DFT results

NiB on InP(001) by r2SCAN with HSE06 band edges (remark: this method failed its lab check) -> ΦBn 0.30 eV, ΦBp 1.04 eV
ZrGa₂ contact to gallium arsenide (001) by r2SCAN with HSE06 band edges (remark: this method failed its lab check) -> ΦBn 0.38 eV, ΦBp 0.85 eV
LaRh₃ contact to aluminum nitride (0001̄) by r2SCAN with HSE06 band edges (remark: this method failed its lab check) -> ΦBn 3.18 eV, ΦBp 2.43 eV
ZrNi₃ contact to silicon(110) by r2SCAN with HSE06 band edges (remark: this method failed its lab check) -> ΦBn 0.53 eV, ΦBp 0.59 eV